{"formula": "LaSeI", "sg": "R-3m", "xc": "r2SCAN meta-GGA", "net magnetic moment μ [μB/atom]": 0.00}
{"formula": "AgSnSe2", "sg": "R-3m", "xc": "r²SCAN+rVV10", "net magnetic moment μ [μB/atom]": 0.00}
{"formula": "Th3AsN3", "sg": "R-3", "xc": "a fit to the RPA's screening (on r²SCAN's bands)", "screening parameter [Å⁻¹]": 1.30}
{"formula": "Sr2AuSb", "sg": "Fm-3m", "case": "(111) surface", "xc": "r²SCAN+rVV10", "specific surface energy [J m⁻²]": 0.65}
{"formula": "LiMgCr4Se8", "sg": "F-43m", "xc": "r2SCAN meta-GGA", "density [g cm⁻³]": 4.81, "energy above the convex hull of competing phases [meV/atom]": 19, "E_coh [eV per atom]": 3.64, "density of states at the Fermi level [per eV per atom]": 0.43}
{"formula": "YbSe2", "sg": "P4/nmm", "xc": "r2SCAN meta-GGA", "bulk modulus K [GPa]": 66}
{"formula": "Sb3SiSe6", "sg": "R3", "case": "(001) surface", "xc": "r2SCAN meta-GGA", "remark": "perhaps lowered by a distortion", "specific surface energy [J m⁻²]": 0.10}
{"formula": "TiVP", "sg": "Pnma", "xc": "r2SCAN meta-GGA", "net magnetic moment μ [μB/atom]": 0.00}
{"formula": "GdAlO3 perovskite", "sg": "Pnma", "case": "temperature: 300, grain: 20", "xc": "r2SCAN meta-GGA", "4-phonon to total scattering rate ratio for heat-carrying modes (phonon BTE, r2SCAN, 300 K) [%]": 4.6, "r2SCAN BTE mean free path Λ50 at 50% thermal conductivity accumulation at 300 K [nm]": 81.7}
{"formula": "K2Zn3SnP4", "sg": "Cm", "xc": "ensemble Monte Carlo (on r²SCAN's valleys corrected by HSE06)", "electron velocity roll-off from the peak field Ep to 2E_p [%]": 19, "peak electron drift velocity [10⁷ cm/s]": 1.81, "field E at which electron vd reaches 90% of v_max [kV/cm]": 36, "Monte Carlo electron mobility along the field [cm2/V·s]": 670, "average energy per electron in an electric field of 100 kV/cm [eV]": 0.428, "electron ⟨v⟩ over the first 50 nm travelled at F = 100 kV/cm [10⁷ cm/s]": 2.71}
{"formula": "antifluorite Mg2Ge", "sg": "Fm-3m", "xc": "Boltzmann equation in r²SCAN+rVV10", "off-diagonal share of the lattice thermal conductivity at 300 K from r2SCAN Boltzmann transport [%]": 2.04, "lattice thermal conductivity anisotropy ratio κ_max/κ_min at 300 K (BTE, r2SCAN)": 1.00, "κ_lat along the lowest-conductivity axis (T = 300 K, BTE, r²SCAN) [W m⁻¹ K⁻¹]": 10.44, "average relative linewidth ⟨Γ/ω⟩ at 300 K from the r2SCAN phonon Boltzmann equation [%]": 1.12, "isotropic average of the lattice thermal conductivity tensor at 300 K (Boltzmann transport, r2SCAN meta-GGA) [W m⁻¹ K⁻¹]": 10.44, "experiment": "thermal conductivity 6.6 W/(m K) (antifluorite, lattice part)"}
{"formula": "GaThSbO6", "sg": "P312", "xc": "r2SCAN meta-GGA", "net magnetic moment μ [μB/atom]": 0.00}
{"formula": "Bi2Sn2Te5", "sg": "P-3m1", "xc": "HSEsol", "remark": "without spin-orbit coupling", "calculated bandgap [eV]": 0.60}
{"formula": "Co2CrGa", "sg": "Fm-3m", "case": "j: 0.2, double counting: fixed, bands: r2scan, kelvin: 600", "xc": "r²SCAN+DMFT at 600 K with J = 0.2 eV and a fixed double counting", "remark": "with mostly assumed scattering", "electronic contribution to the thermal conductivity of the paramagnetic phase at 600 K (DMFT) [W m⁻¹ K⁻¹]": 16.6}
{"formula": "Mn2Fe", "sg": "I4/mmm", "xc": "r2SCAN meta-GGA", "modulus of elasticity in shear [GPa]": 40, "elastic modulus [GPa]": 106}
{"formula": "Cu2AlBSe4", "sg": "I-4", "case": "gap: own, wavelength: 589, thickness: 500", "xc": "r2SCAN meta-GGA", "calculated absorption onset offset E_onset − Eg [eV]": 0.16, "calculated Kane energy parameter of the lowest vertical band-to-band transition [eV]": 2.35, "n at 589 nm": 2.88, "birefringence at a wavelength of 589 nm": 0.008}